Simulation summary

amorphous InGaZnO$_{4}$ with 6.9 OH/nm², loss peak (mostly the O-H stretch of OH bonded to Ga and In) in the infrared difference spectrum (after less before, reacting groups only, field normal to the surface, 20 cm-1 line width) of the step O-H* + O-HfCl3* → (O)2HfCl2* + HCl (earlier: HfCl4 binds at O-H and loses Cl as HCl), 1.2 nm² cell / r²SCAN+rVV10 (remark: not checked against measurements; one small patch, and a learned potential made the glass; the product may have lower forms) / magnitude of the negative IR difference peak per cell, as the intensity of one line of equal height 18 km/mol